Calculated properties

[r2SCAN meta-GGA] MoRu (P21/m): mean distance d_avg of the 12 nearest atoms from the Ru site = 2.742 angstrom
[r2SCAN meta-GGA] RuAl5 (P2/m): mean distance d_avg of the 12 nearest atoms from the Ru site = 2.727 angstrom
[r2SCAN meta-GGA] V3Ru2Ir (C2/m): mean distance d_avg of the 12 nearest atoms from the Ru site = 2.701 angstrom
[DFT (PBEsol)] MoRu2 (C2/c): mean distance d_avg of the 12 nearest atoms from the Ru site = 2.704 angstrom